First-principles data

| Formula | System | Method | Remark | Result |
|---|---|---|---|---|
| Ge(100)-(2×1):H with one H bonded to each Ge of every dimer | band of the antisymmetric deformation of CH3 bonded to N (the lower in wavenumber of 2 such; 3 modes per cell) at the reacting site after the step Ge-H* + Hf(NEtMe)4 → Ge-Hf(NEtMe)3* + HNEtMe, 1.3 nm² supercell | DFT (PBEsol) | the product may have lower forms | harmonic band position averaged over modes with intensities as weights 1345 cm-1 |
| B-doped wurtzite AlN with B on 4.17% of cation sites | (0001) film with εxx = εyy = +2% in the film plane, one Al46B2N48 SQS supercell, all dipoles reversed together via the layered hexagonal structure | DFT (r2SCAN) | not checked against measurements | switching barrier Eb 299.5 meV per formula unit; energy of the polarization-reversed state with respect to the starting state, for a fixed dopant arrangement 0.0 meV per formula unit |
| methylated amorphous SiO2 (a model of SiOCH), with 2.8 Si-CH3 and 1.4 OH per nm² | reaction OH* + aniline → NHPh* + H2O, 1.45 nm² cell, gas at 10 Pa | transition-state theory on r2SCAN+rVV10 | this method missed its lab check on sticking probabilities; one patch of a glass that a learned potential made; the slab may have a lower form; with estimated vibrations | log10 of the net rate per site in s⁻¹ at 150 °C, ignoring competing reactions -11.3; log10 of the net rate per site in s⁻¹ at 250 °C, ignoring competing reactions -9.5; log10 of the net rate per site in s⁻¹ at 350 °C, ignoring competing reactions -8.2; log10 of the net rate per site in s⁻¹ at 450 °C, ignoring competing reactions -7.3 |
| elementary step N2H4* + * → NH2NH* + H* on Ru(0001) | - | harmonic transition-state theory on rev-vdW-DF2 | this method missed its lab check on barriers | log10 k_fwd (s⁻¹) at 200 °C 6.3; log10 k_fwd (s⁻¹) at 300 °C 7.6; log10 k_fwd (s⁻¹) at 400 °C 8.4; log₁₀(k_−1/s⁻¹), reverse step, per site with θ = 1 for each reacting adsorbate, T = 300 °C 0.5; log10 of the reaction probability per gas-surface collision at 300 °C 0.0 |